{"compound": "uncovered Rh(111) compared with a SiOCH surrogate, methylated amorphous SiO₂ carrying 2.8 Si-bound CH₃ and 1.4 OH per nm²", "system": "initial uptake of bis(ethylcyclopentadienyl)ruthenium with no inhibitor, precursor pressure of 10 Pa", "method": "transition-state theory on r2SCAN+rVV10 (no better than guessing on published processes)", "remark": "this method missed its lab check on sticking probabilities; first steps on ideal surfaces, not a film's selectivity; one patch of a glass that a learned potential made; the limits are for a further step that takes 1 s or no time; the slab may have a lower form; this approach missed its lab check on selectivity; uptake on Rh(111) may be too high; uptake on SiOCH may be too high", "lower limit of log10 of the uptake rate on Rh(111) over that on SiOCH (150 °C)": 18.8, "upper limit of log10 of the uptake rate on Rh(111) over that on SiOCH (150 °C)": 22.8}